Calculated properties

orthorhombic Sn2In2AgLiSe8 in Imm2; rSCAN (remark: doubtful: it includes the strain energy of another functional's geometry); formation enthalpy -0.62 eV atom⁻¹